1. Al4 Cu1 Mg1 in C2/m, cell parameters taken from MgAgAl4: MACE-MPA-0 (machine-learned potential) lowest zone-center optical phonon frequency (negative if imaginary) 32.80 1/cm
2. Co1 Ni1 Zn1 Zr1 in F-43m, uniaxial ε_[111] = +1%, ε⊥ = 0: PET-OMat-S (machine-learned potential) lowest zone-center optical phonon frequency (negative if imaginary) 147.4 1/cm
3. O6 Pb1 Ru1 Te1 in P312, under 2.5 GPa pressure: DFT (PBEsol) lowest zone-center optical phonon frequency (negative if imaginary) 88.95 1/cm
4. Cr3Al in Fm-3m, on the lattice of Co3Al: DFT (PBEsol) lowest zone-center optical phonon frequency (negative if imaginary) 240.5 1/cm
5. ordered Mg0.5Zn0.5SnAs2 in I-4: r2SCAN meta-GGA lowest zone-center optical phonon frequency (negative if imaginary) 65.31 1/cm
6. Cs1 K1 Te1 in R-3m: DFT-LDA lowest zone-center optical phonon frequency (negative if imaginary) 28.63 1/cm
7. Zn4S3Te in R3m, -4.5% uniaxial strain along [0001], other dimensions held: r2SCAN meta-GGA lowest zone-center optical phonon frequency (negative if imaginary) 38.32 1/cm
8. BeAg2GeS4 in I-42m, on the lattice of BeAg2SnS4: DFT-LDA lowest zone-center optical phonon frequency (negative if imaginary) 58.55 1/cm
9. Cs1 Cu1 Se1 in Cmcm: DFT (PBEsol) lowest zone-center optical phonon frequency (negative if imaginary) 19.21 1/cm, mean clamped-ion dielectric constant 3.921, long-wavelength index of refraction (isotropic average) 1.980
10. RbAlF4 in P4/mmm: DFT-LDA lowest zone-center optical phonon frequency (negative if imaginary) 84.06 1/cm
11. α-SnS, uniaxial ε_[010] = -2.25%, ε⊥ = 0: r2SCAN meta-GGA lowest zone-center optical phonon frequency (negative if imaginary) 37.82 1/cm
12. β-BaZrP2O8: DFT (PBEsol) lowest zone-center optical phonon frequency (negative if imaginary) -46.71 1/cm
13. Cr1 O7 P2 Zn1 in P1: r2SCAN meta-GGA lowest zone-center optical phonon frequency (negative if imaginary) 52.85 1/cm
14. Hf1 Ni4 Si4 Ta1 in Cmmm, under 20 GPa pressure: PET-OMAD-S (machine-learned potential) lowest zone-center optical phonon frequency (negative if imaginary) 90.15 1/cm
15. ordered Sn0.125Ge0.125Si0.75 in Pmm2, under 4 GPa pressure: r2SCAN meta-GGA lowest zone-center optical phonon frequency (negative if imaginary) 73.40 1/cm
16. Mg2 Ti1 Zn6 in P6/mmm: DFT (PBEsol) lowest zone-center optical phonon frequency (negative if imaginary) 68.99 1/cm, ab-plane electron-phonon resistivity at room temperature 27.13 uOhm cm, phonon resistivity ρph parallel to c at room temperature 19.22 uOhm cm, electron-phonon coupling constant λ 0.570, electronic MFP λe (T = 300 K) 5.267 nm
17. ordered Mg0.8Zn0.2Se in R3m, under 1.5 GPa pressure: DFT (PBEsol) lowest zone-center optical phonon frequency (negative if imaginary) 29.14 1/cm, mean clamped-ion dielectric constant 5.240, long-wavelength index of refraction (isotropic average) 2.289, Δn (ne − no) -0.039
18. ordered Sr0.25Ca0.75S in P4/mmm, uniaxial ε_[110] = +1.5%, ε⊥ = 0: HSE06 hybrid DFT lowest zone-center optical phonon frequency (negative if imaginary) 74.38 1/cm
19. Lu1 O6 Sr2 W1 in C2/m: HSE06 hybrid DFT lowest zone-center optical phonon frequency (negative if imaginary) 72.62 1/cm
20. γ-TaNO, ε_biax = -2.4% in the (100) plane: r2SCAN meta-GGA lowest zone-center optical phonon frequency (negative if imaginary) 76.48 1/cm, mean clamped-ion dielectric constant 6.687, long-wavelength index of refraction (isotropic average) 2.586
21. Al1 Bi1 Mg2 O6 in R3: DFT (PBEsol) lowest zone-center optical phonon frequency (negative if imaginary) 182.3 1/cm, mean clamped-ion dielectric constant 4.491, long-wavelength index of refraction (isotropic average) 2.119, Δn (ne − no) -0.173
22. CrB-type YSi: HISS lowest zone-center optical phonon frequency (negative if imaginary) 159.3 1/cm
23. Ni1 O3 Sn1 in R-3, ε_[11-20] = -2.25%, uniaxial: HSE06 hybrid DFT lowest zone-center optical phonon frequency (negative if imaginary) 149.8 1/cm
24. Al1 Ge1 O3 in P-31m: r2SCAN meta-GGA lowest zone-center optical phonon frequency (negative if imaginary) 202.2 1/cm, mean clamped-ion dielectric constant 3.305, long-wavelength index of refraction (isotropic average) 1.818, Δn (ne − no) 0.092